[r2SCAN+rVV10] NiCp2 adsorbed on fluorinated monoclinic HfO2(-111), with 18.3 F per nm², not dissociated, surface concentration 0.76E14 cm-2 (remark: the surface is metastable, as it has a lower form; a bond of the surface opens): shortest non-bonded adsorbate C to surface Hf distance = 3.42 Å, largest Δd(Ni-C) on adsorption = -0.023 Å, largest adsorption-induced change in C-C bond length = 0.011 Å